Simulation summary

We ran RPBE at r²SCAN's lattice on Ge substituting for La neighboring N substituting for O in hexagonal La2O3 (#164) (Q = 0, O site with 4 nearest neighbours, C1 (near-Cs) symmetry) and found that its nitrogen–germanium bond distance in the defect center is 1.806 Å.